## RbInTe2 (I4/mcm)
G0W0@r²SCAN results
least direct gap by G0W0 from r2SCAN: 2.76 eV
excess of the least direct gap over the band gap by G0W0 from r2SCAN: 0.31 eV

## Tb5ThAs6 (C2/m)
r²SCAN+rVV10 results
density: 8.19 g/cm³
energy above competing phases: -8 meV/atom
states at Fermi level: 0.17 per eV per atom

## K3PO4 (Pnma)
G0W0 with the Bethe-Salpeter equation (from r²SCAN) results
calculated optical gap by G0W0 and the Bethe-Salpeter equation: 6.29 eV
energy of the lowest direct exciton by G0W0 and the Bethe-Salpeter equation: 6.29 eV
calculated binding energy of the exciton that the optical gap counts: 1.12 eV

## Gd2Ti2O7 (Fd-3m)
DFT (r2SCAN) results
shear modulus: 107 GPa
Young's modulus: 273 GPa

## LaNiGe3 (I4mm)
DFT (r2SCAN) results
volume: 19 Å³/atom

## Cs3Ca2I2Br5 (I4/mmm)
DFT (r2SCAN) results
net moment: 0.0 μB/atom

## Pd7Ag3 (C2/m), without spin polarization
DFT (r2SCAN) results
density: 11.41 g/cm³
cohesive energy: 3.76 eV/atom
states at Fermi level: 1.052 per eV per atom

## Ti4GeN3 (P63/mmc)
DFT (r2SCAN) results
shear modulus: 141 GPa
Young's modulus: 350 GPa

## sulvanite Cu3VS4 (P-43m)
the RPA on formation and cohesion (on r²SCAN's orbitals) results
formation energy by the RPA: -0.65 eV per atom

## Mn5Ga2Al(112) surface (I4/mmm)
DFT (r2SCAN) results
surface energy: 1.6 J/m2

## MgCdZn2Te4 (I-42m)
DFT (r2SCAN) results
energy of formation: -0.7 eV/atom

## CdGa4Sb4Se (R3m), (11-23) surface
r²SCAN+rVV10 results
surface energy: 0.8 J/m2